First-principles data

Task: estimate the transition-state theory on optB88-vdW//r2SCAN+rVV10 (no better than guessing on published processes) result for the initial uptake of Hf(NO3)4 after the inhibitor acetic acid (100 Pa; a full layer wherever it stays) on bare W(110) surface relative to amorphous SiO2 with 4.1 OH nm⁻² (precursor supplied at 10 Pa) (remark: r2SCAN+rVV10 missed its lab check on sticking probabilities; first steps on ideal surfaces, not a film's selectivity; one patch of a glass that a learned potential made; the limits are for a further step that takes 1 s or no time; the slab has a lower form; this approach missed its lab check on selectivity; uptake on W(110) is rough).
Answer: lower bound on log10 of the ratio of uptake rates, W(110) to SiO2, at 150 °C 0.0 and upper bound of log_10(r_W(110)/r_SiO2), r = uptake rate, at 150 °C 8.8